DFT results

| Crystal | Symmetry | System | Theory | Remark | Highest-frequency Γ mode without LO–TO splitting [1/cm] |
|---|---|---|---|---|---|
| SnSi4O9 | C2 | - | DFT-r2SCAN | without LO-TO splitting | 1104 |
| LiAg2Si | Fm-3m | - | AM05 | without LO-TO splitting | 363 |
| SrPt4In | F-43m | - | DFT-PBEsol | without LO-TO splitting | 223 |
| Mg2Sc6O | Fm-3m | - | MACE-MPA-0 (machine-learned potential) | without LO-TO splitting | 331 |
| CsBrCl2 (cesium bromodichloride) | R-3m | - | DFT (LDA) | without LO-TO splitting | 279 |
| D03 Cu3Al | - | - | EAM (force field) | without LO-TO splitting | 391 |
| chalcopyrite ZnSnN2 | I-42d | +1% biaxial strain in the (001) plane | PET-MAD-S 1.6 (machine-learned potential) | without LO-TO splitting | 647 |
| CaAl2Te4 | P4/nbm | -0.5% biaxial strain in the (001) plane | DFT-r2SCAN | without LO-TO splitting | 372 |
| Cs2PbH4 | I4/mmm | - | DFT-PBEsol | without LO-TO splitting | 893 |
| BaBi2ZrO6 | R-3 | at 4.5 GPa | DFT-PBEsol | without LO-TO splitting | 659 |
| Na2PbSnCl6 | R3 | - | B3LYP+SOC | without LO-TO splitting | 236 |
| BaCu2O2 | I41/amd | +4.5% shear strain between [100] and [001] | DFT-PBEsol | without LO-TO splitting | 611 |